First-principles data

* WCl6 on clean monoclinic HfO2(-111), molecular adsorption, coverage 0.76 nm⁻²: r2SCAN+rVV10 (remark: at best metastable, as a reacted form is lower in r2SCAN+rVV10; a bond of the surface opens) shortest bond from adsorbate Cl to surface Hf 2.56 Å, shortest bond from adsorbate W to surface O 1.85 Å, largest change in W-Cl bond length on adsorption 0.333 Å